{"formula": "intermetallic IrCoAl₄", "sg": "Cmmm", "case": "-1.5% axial strain in the [100] direction", "xc": "DFT-PBE", "density of states within about 0.2 eV of the Fermi level [states/eV per atom]": 0.426}
{"formula": "silver aluminum manganese oxide (AgAlMn₂O₆)", "sg": "P4/mmm", "xc": "DFT-PBE", "remark": "doubtful", "density of states within about 0.2 eV of the Fermi level [states/eV per atom]": 0.121, "spin polarisation near the Fermi level [%]": 98.18}
{"formula": "ordered Cd₀.₅Zn₀.₅O", "sg": "R3̄m", "xc": "DFT (LDA)", "density of states within about 0.2 eV of the Fermi level [states/eV per atom]": 0.174}
{"formula": "cobalt platinum nickel germanide (CoPt₂NiGe₄)", "sg": "Pm", "case": "+0.8% axial strain in the [100] direction", "xc": "DFT-PBEsol", "density of states within about 0.2 eV of the Fermi level [states/eV per atom]": 0.354, "energy relative to the unstrained cell [meV/atom]": 0.410, "uniaxial stress, positive in tension [GPa]": 1.034}
{"formula": "Mo3ScN", "sg": "Pm-3m", "case": "at 1.5 GPa", "xc": "WC", "density of states within about 0.2 eV of the Fermi level [states/eV per atom]": 0.989}
{"formula": "intermetallic MgCd₂", "sg": "C2/m", "case": "(001)-plane biaxial strain: +1%", "xc": "DFT-r2SCAN", "density of states within about 0.2 eV of the Fermi level [states/eV per atom]": 0.268}
{"formula": "TiTaSi4", "sg": "F222", "case": "+1% biaxial strain in the (010) plane", "xc": "DFT-r2SCAN", "density of states within about 0.2 eV of the Fermi level [states/eV per atom]": 0.251, "energy relative to the unstrained cell [meV/atom]": 4.299, "mean in-plane stress, positive in tension [GPa]": 4.859}
{"formula": "Ga4As3Bi", "sg": "Pmm2", "xc": "DFT (LDA)", "density of states within about 0.2 eV of the Fermi level [states/eV per atom]": 0.022}
{"formula": "niobium rhenium selenide (NbReSe₄)", "sg": "P6̄m2", "xc": "DFT (LDA)", "density of states within about 0.2 eV of the Fermi level [states/eV per atom]": 0.797}
{"formula": "titanium platinum silicide (TiPt₃Si₄)", "sg": "Pm", "case": "(001)-plane biaxial strain: +1.5%", "xc": "DFT-PBE", "remark": "doubtful: the average over energy may be far from the value at the Fermi level itself, and can even change the other way", "density of states within about 0.2 eV of the Fermi level [states/eV per atom]": 0.568}
{"formula": "intermetallic WRu", "sg": "Cmmm", "case": "constrained to the WMo lattice", "xc": "WC", "density of states within about 0.2 eV of the Fermi level [states/eV per atom]": 1.298, "mean Fermi velocity [10⁵ m/s]": 4.094}
{"formula": "CuVOTe", "sg": "P4/nmm", "xc": "DFT-PBEsol", "density of states within about 0.2 eV of the Fermi level [states/eV per atom]": 0.514, "spin polarisation near the Fermi level [%]": 74.99, "largest spin moment on one atom [μB]": 1.997}
{"formula": "PdAuPb8", "sg": "C222", "xc": "DFT-PBE", "remark": "doubtful", "density of states within about 0.2 eV of the Fermi level [states/eV per atom]": 0.559}
{"formula": "NiAs-type CrTe", "sg": "P6₃/mmc", "case": "+2.25% shear deformation between [112̄0] and [0001]", "xc": "DFT-PBE", "density of states within about 0.2 eV of the Fermi level [states/eV per atom]": 0.560, "mean Fermi velocity [10⁵ m/s]": 3.717, "spin polarisation near the Fermi level [%]": 42.01, "largest spin moment on one atom [μB]": 3.361, "energy relative to the unstrained cell [meV/atom]": 1.063, "shear stress [GPa]": 0.642, "measured": "unstrained CrTe (NiAs type, P63/mmc): ordered moment 2.45 μB (for Cr)"}
{"formula": "perovskite SrVO₃", "case": "(110)-plane biaxial strain: -0.5%", "xc": "DFT (LDA)", "density of states within about 0.2 eV of the Fermi level [states/eV per atom]": 0.333}
{"formula": "copper tin zinc oxide (CuSn₂ZnO₄)", "sg": "P4mm", "xc": "MS2", "density of states within about 0.2 eV of the Fermi level [states/eV per atom]": 0.208}
{"formula": "WMoN₂I₂", "sg": "P6̄m2", "case": "external pressure of 5 GPa", "xc": "r2SCAN+rVV10", "density of states within about 0.2 eV of the Fermi level [states/eV per atom]": 0.422}
{"formula": "strontium copper oxide (Sr₂CuO₃)", "sg": "Immm", "case": "(001)-plane biaxial strain: -2.4%", "xc": "DFT-PBE", "density of states within about 0.2 eV of the Fermi level [states/eV per atom]": 0.129, "energy relative to the unstrained cell [meV/atom]": 10.15, "mean in-plane stress, positive in tension [GPa]": -4.579}
{"formula": "strontium zirconium ruthenium oxide (Sr₂ZrRuO₆)", "sg": "I4/m", "case": "(001)-plane biaxial strain: +1%", "xc": "DFT-PBEsol", "density of states within about 0.2 eV of the Fermi level [states/eV per atom]": 0.261, "spin polarisation near the Fermi level [%]": -93.67, "largest spin moment on one atom [μB]": 1.060, "energy relative to the unstrained cell [meV/atom]": 2.447, "mean in-plane stress, positive in tension [GPa]": 3.236}
{"formula": "HfC", "sg": "P63/mmc", "xc": "DFT-PBE", "density of states within about 0.2 eV of the Fermi level [states/eV per atom]": 0.087}
{"formula": "PbTi2SnS6", "sg": "P4/mmm", "xc": "DFT-r2SCAN", "density of states within about 0.2 eV of the Fermi level [states/eV per atom]": 0.229}
{"formula": "Pd3AuSn2", "sg": "P-3m1", "case": "+2% uniaxial strain along [1-100], other dimensions held", "xc": "DFT-PBEsol", "density of states within about 0.2 eV of the Fermi level [states/eV per atom]": 0.361, "energy relative to the unstrained cell [meV/atom]": 3.908, "uniaxial stress, positive in tension [GPa]": 3.685}
{"formula": "Ti4HgPbC2", "sg": "P-6m2", "case": "-1% biaxial strain in the (11-20) plane", "xc": "r2SCAN+rVV10", "density of states within about 0.2 eV of the Fermi level [states/eV per atom]": 0.352}
{"formula": "Ru", "xc": "WC", "density of states within about 0.2 eV of the Fermi level [states/eV per atom]": 0.833, "mean Fermi velocity [10⁵ m/s]": 6.335}